compound & space group & system & theory & remark & result \\
\hline
RhCo & R3̄m, no. 166 & (112̄0) surface, 7.8 Å film & GGA-PBE & - & density of states within about 0.2 eV of the Fermi energy 1.435 states/eV per atom; spin polarisation near the Fermi level -26.92 %; maximum local spin moment 2.003 μB \\
Ba3SrSn4O12 & P-42m & - & rigid-ion Morse (force field) & doubtful: the cell and its end members may not have kept one structure & mixing enthalpy with respect to I4/mcm SrSnO₃ and I4/mcm BaSnO₃ 1.905 meV/atom \\
NbWS₄ & Cm, no. 8 & two-dimensional (2D) nanosheet, 1 layer & optB88-vdW & - & heat of formation -1.06 eV/atom \\
PdPTe & Cm, no. 8 & neutral H interstitial defect (Hᵢ), 24-atom cell & GGA-PBEsol & - & density of states within about 0.4 eV of the Fermi energy 0.390 states/eV per atom \\
CuO & P42/mmc & N substituting for O, 12.5% N & GGA-PBE & - & density of states within about 0.4 eV of the Fermi energy 0.510 states/eV per atom \\
boron arsenide & P6₃/mmc, no. 194 & C on the As site (C_As), 1 in 24 & DFT-LDA & - & energy of substitution 0.59 eV \\
ordered Ti₀.₅Zr₀.₅N & P4/mmm, no. 123 & (110) surface, 4.4 Å film & GGA-PBEsol & - & density of states within about 0.2 eV of the Fermi energy 0.524 states/eV per atom \\
Ge2SnSiO8 & Immm & - & MS2 & - & electron band mass 0.25 m₀ \\
1T-Nb2CS2 & P-3m1 & sheet, 2 layers & GGA-PBE & - & density of states within about 0.2 eV of the Fermi energy 0.262 states/eV per atom \\
VIr₃ & I4/mmm, no. 139 & Cu on the Ir site (Cu_Ir) (site 2 of 2), 1 in 24 & PET-MAD-S 1.6 (machine-learned potential) & - & energy of substitution 0.62 eV \\
lanthanum monosilicide & Cmcm, no. 63 & Zr on the La site (Zr_La) (15-fold site), 12.5% Zr & GGA-PBE & - & lattice parameter a 4.438 angstrom; b-axis lattice constant 13.49 angstrom; c 6.571 angstrom; doped-site bond distance d_avg, averaged over the 15 nearest neighbours 3.372 angstrom; ΔV/V (per-atom volumes) -4.012 % \\
Ti3C2Si & P63/mmc & O substituting for C, 1 in 16 & r²SCAN & - & density of states within about 0.4 eV of the Fermi energy 0.323 states/eV per atom \\
IrPtGeSi & Pmn21 & (100) surface, 3.6 Å film & vdW-DF2 & - & density of states within about 0.2 eV of the Fermi energy 0.466 states/eV per atom \\
ordered GaSe₀.₅S₀.₅ & - & two-dimensional (2D) nanosheet & HSE & doubtful & electron affinity χ 3.51 eV \\
NaAlSi & P4/nmm, no. 129 & neutral Na antisite on the Al site (Na_Al), 24-atom cell & r²SCAN & - & average outward displacement of the defect's nearest neighbors 0.149 angstrom; max. displacement of host atoms 0.168 angstrom \\
PtHg2 & P4/mmm & Co substituting for Pt, 1 in 8 & r²SCAN & - & spin polarisation near the Fermi level -11.65 %; net magnetic moment of the simulation cell (spin only) 1.173 μB; maximum local spin moment 1.737 μB \\
KAg₃Se₂ & C2/m, no. 12 & (100) surface, 15.1 Å film & GGA-PBE & - & WF 4.07 eV \\
C11b TaNi₂ & - & (110) surface, 4.5 Å film & MACE-MPA-0 (machine-learned potential) & - & surface energy γ 1.87 J/m^2 \\
In₂Ga₂SSe₃ & Cm, no. 8 & - & HSE06@PBE & - & calculated min. direct gap 1.347 eV \\
2H-VS2 & P63/mmc & sheet, 1 layer & PET-OMat-S (machine-learned potential) & doubtful: it includes the strain energy of another functional's geometry & heat of formation -0.89 eV/atom \\
ordered Hf₀.₅Ti₀.₅Ge & Amm2, no. 38 & Zr on the Hf site (Zr_Hf), 25% Zr & GGA-PBE & - & density of states within about 0.4 eV of the Fermi energy 0.530 states/eV per atom \\
SrCu₂O₃ & Cmmm, no. 65 & neutral vacancy on the Sr sublattice (V_Sr), 36-atom cell, from the pure elements & r²SCAN & - & formation energy E_f 6.30 eV \\
PbSnSe2 & R-3m & (11-20) surface, 4.3 Å film & MACE-MPA-0 (machine-learned potential) & - & surface energy γ 0.13 J/m^2 \\
zinc blende gallium nitride & F4̄3m, no. 216 & (110) surface, 9.5 Å film & GGA-PBEsol & - & surface energy γ 1.94 J/m^2 \\
MoNi₃ & Pmmn, no. 59 & (100) surface, 8.3 Å film & PW91 & - & calculated electronic band gap 0.00 eV \\
Ga₂AlAs₃ & P3m1, no. 156 & (112̄0) surface, 10.0 Å film & HSE06@PBE & - & ionization energy 5.46 eV \\
CoNiSi₄ & P4/nmm, no. 129 & (100) surface, 5.6 Å film & GGA-PBE & doubtful: it includes the strain energy of another functional's geometry & surface energy γ 1.54 J/m^2 \\
SnSiO4 & P21/c & - & GGA-PBEsol & - & lattice parameter a 5.274 angstrom; b-axis lattice constant 4.552 angstrom; c 5.286 angstrom; density 5.931 g/cm³; avg. NN distance rNN 1.820 angstrom; angle between the a and c axes of the conventional cell 111.5 degrees \\
MnP-type platinum silicide & - & (001) surface, 5.9 Å film & GGA-PBEsol & - & surface energy γ 1.69 J/m^2 \\
ordered WS₀.₅Se₁.₅ & P3m1, no. 156 & neutral vacancy on the S sublattice (V_S), 24-atom cell & HSE06@PBE & - & calculated max. energy gap near EF 0.922 eV; calculated HOMO-LUMO energy gap ΔEHL 0.922 eV \\
parascandolaite (potassium magnesium fluoride) & - & neutral vacancy on the F sublattice (V_F), 40-atom cell & r²SCAN & - & net magnetic moment of the simulation cell (spin only) 1 μB; maximum local spin moment 0.020 μB \\
dihafnium sulfide & Cmcm, no. 63 & Br on the S site (Br_S), under -0.75% of biaxial strain in the (11-20) plane, 1 in 8 & GGA-PBE & - & energy of substitution 2.60 eV \\